DFT results

compound; symmetry; method; remark; enthalpy of mixing ΔH_mix from the I-42m end members KCd2InSe4 and KCd2InTe4 [meV/atom]
KCd2InTeSe3; Cm; HSE06; doubtful: the cell and its end members may not have kept one structure; -0.172
KCd2InTe2Se2; Fmm2; r²SCAN; doubtful: the cell and its end members may not have kept one structure; -7.242